Computed values

trigonal intermetallic FePd2Co3Ni3 (space group P31m, no. 157) was studied in DFT (PBEsol) (remark: doubtful), where its density of states within about 0.4 eV of the Fermi level equals 1.054 states/eV per atom. Within DFT (PBEsol), a neutral germanium antisite on the silicon site (site 2 of 2) in rhombohedral ordered Sn0.25Si0.25Ge0.5 (space group R3m, no. 160) (periodic cell with 32 atoms) is found to have a density of states within about 0.4 eV of the Fermi level of 0.090 states/eV per atom. Cobalt substituting for platinum in MnP-type PtSi (1 out of 16) was studied in SCAN, where its density of states within about 0.4 eV of the Fermi level equals 0.252 states/eV per atom. tetragonal ordered Hf0.5Zr0.5C (space group P4/mmm, no. 123) was studied in TPSS, where its density of states within about 0.4 eV of the Fermi level equals 0.147 states/eV per atom. Within DFT (PBEsol), zinc substituting for aluminum (site 1 of 4) in monoclinic intermetallic NaZrAl4 (space group Pm, no. 6) (1 out of 16) is found to have a density of states within about 0.4 eV of the Fermi level of 0.471 states/eV per atom. A neutral Ge vacancy (site 4 of 5) in Sn3Ge5 (space group R3m) (32-atom cell) was studied in DFT (PBE), where its density of states within about 0.4 eV of the Fermi level equals 0.231 states/eV per atom. Within DFT (PBE), rhombohedral titanium bismuth ruthenium oxide (TiBiRu2O6) (space group R3, no. 146) (remark: doubtful) is found to have a density of states within about 0.4 eV of the Fermi level of 0.411 states/eV per atom and a spin polarisation near the Fermi level of -42.61 %. Within r²SCAN+rVV10, a neutral vacant germanium site in tetragonal palladium nickel germanide (PdNiGe) (space group P4/nmm, no. 129) (periodic cell with 24 atoms) is found to have a density of states within about 0.4 eV of the Fermi level of 0.375 states/eV per atom. Neutral interstitial aluminum in hexagonal intermetallic BaFe2Al9 (space group P6/mmm, no. 191) (periodic cell with 24 atoms) was studied in DFT (PBEsol), where its density of states within about 0.4 eV of the Fermi level equals 0.436 states/eV per atom. Within DFT (LDA), arsenic substituting for selenium (site 4 of 4) in trigonal Pt2 S2 Se4 Ti1 (space group P3m1, no. 156) (25% As doping) is found to have a density of states within about 0.4 eV of the Fermi level of 0.434 states/eV per atom. Within revPBE, Sb substituting for Pd in Li2CdPd (space group Fm-3m) (1 in 8) is found to have a density of states within about 0.4 eV of the Fermi level of 0.281 states/eV per atom. A neutral O interstitial in TaNbC2 (space group R-3m) (32-atom cell) was studied in DFT (PBE), where its density of states within about 0.4 eV of the Fermi level equals 0.320 states/eV per atom. Au substituting for Ru in hcp Ru (space group P63/mmc) (6.25% Au) was studied in DFT (PBEsol), where its density of states within about 0.4 eV of the Fermi level equals 0.890 states/eV per atom. Within DFT (r2SCAN), iron substituting for niobium in cubic niobium nickel silicide (NbNiSi) (space group F-43m, no. 216) (1 out of 8) (remark: doubtful) is found to have a density of states within about 0.4 eV of the Fermi level of 0.672 states/eV per atom and a spin polarisation near the Fermi level of -7.02 %. Au2InSnBi2 (space group R3m) was studied in DFT (PBEsol), where its density of states within about 0.4 eV of the Fermi level equals 0.421 states/eV per atom. A neutral vacant palladium site (site 1 of 2) in tetragonal intermetallic Pd3Cu (space group I4/mmm, no. 139) (periodic cell with 32 atoms) was studied in DFT (PBEsol) (remark: doubtful), where its density of states within about 0.4 eV of the Fermi level equals 1.056 states/eV per atom. Ti3Rh5 (space group Pbam) was studied in DFT (PBEsol), where its density of states within about 0.4 eV of the Fermi level equals 0.537 states/eV per atom. orthorhombic intermetallic W2CoNi (space group Pmmm, no. 47) was studied in DFT (PBE), where its density of states within about 0.4 eV of the Fermi level equals 0.775 states/eV per atom. Selenium substituting for sulfur (next to 2 Sc and 2 Zr) in orthorhombic As2 S2 Sc2 Zr1 (space group Pmmm, no. 47) (1 out of 8) was studied in DFT (LDA), where its density of states within about 0.4 eV of the Fermi level equals 0.367 states/eV per atom. Y3Ag3Pb2Si (space group P-62m) was studied in DFT (LDA) (remark: doubtful: the average over energy may be far from the value at the Fermi level itself, and can even change the other way), where its density of states within about 0.4 eV of the Fermi level equals 0.260 states/eV per atom. Within DFT (PBEsol), hexagonal intermetallic RbAu4In6 (space group P-6m2, no. 187) is found to have a density of states within about 0.4 eV of the Fermi level of 0.332 states/eV per atom. Neutral hydrogen in an interstitial position in monoclinic NaNiO2 (periodic cell with 36 atoms) was studied in DFT (r2SCAN), where its density of states within about 0.4 eV of the Fermi level equals 0.173 states/eV per atom, its spin polarisation near the Fermi level equals 57.50 %, its net spin moment of the cell equals 9.049 μB and its largest spin moment on one atom equals 1.036 μB. A substitutional silicon dopant in hcp Mg (6.25% Si doping) was studied in DFT (PBEsol), where its density of states within about 0.4 eV of the Fermi level equals 0.394 states/eV per atom. Aluminum substituting for tin (site 1 of 3) in monoclinic ordered Sn0.25Si0.75 (space group Cm, no. 8) (16.7% Al doping) was studied in DFT (PBEsol), where its density of states within about 0.4 eV of the Fermi level equals 0.128 states/eV per atom. Within DFT (PBE), hexagonal intermetallic ScRu2 (space group P63/mmc, no. 194) is found to have a density of states within about 0.4 eV of the Fermi level of 1.065 states/eV per atom. Within r²SCAN+D3(BJ)-ATM, titanium substituting for hafnium (site 4 of 5) in trigonal C1 Hf5 N5 Nb1 (space group P3m1, no. 156) (1 out of 15) is found to have a density of states within about 0.4 eV of the Fermi level of 0.300 states/eV per atom. Within DFT (PBEsol), Zn substituting for Li in LiPt2Sn (space group P63/mmc) (1 in 8) is found to have a density of states within about 0.4 eV of the Fermi level of 0.441 states/eV per atom. Within PBE+D2, tetragonal C1 N1 Nb1 Ti1 (space group I-4m2, no. 119) is found to have a density of states within about 0.4 eV of the Fermi level of 0.350 states/eV per atom. Within DFT (PBEsol), molybdenum substituting for tantalum in hexagonal ordered Ta0.5Nb0.5P (space group P-6m2, no. 187) (1 out of 9) is found to have a density of states within about 0.4 eV of the Fermi level of 0.221 states/eV per atom. Within DFT (r2SCAN), Al2Ni (space group P-3m1) is found to have a density of states within about 0.4 eV of the Fermi level of 0.400 states/eV per atom. A neutral niobium antisite on the tungsten site in tetragonal intermetallic TiNbW2Al12 (space group I4/mmm, no. 139) (periodic cell with 32 atoms) was studied in DFT (PBEsol), where its density of states within about 0.4 eV of the Fermi level equals 0.273 states/eV per atom. SnGeSi4 (space group Cm) was studied in DFT (PBE), where its density of states within about 0.4 eV of the Fermi level equals 0.041 states/eV per atom.